Calculated properties

formula	symmetry	theory	crystal density [g/cm³]	signed distance to the hull of all other phases (positive above) [meV atom⁻¹]	crystal binding energy relative to isolated atoms [eV atom⁻¹]
Li2GeTeO6	R3	DFT-r2SCAN	4.96	-19	4.38